CaPdIn6 in P4/mmm, no. 123 by r2SCAN -> reflectance (589 nm) 65.65 %, real refractive index (589 nm) 3.640, k at 589 nm 4.567, real refractive index (193 nm) 0.578, k at 193 nm 1.879